Formula & Symmetry & Theory & net spin moment [μB per atom] \\
\hline
UAs2 & P4/nmm & MS2 & 0.54 \\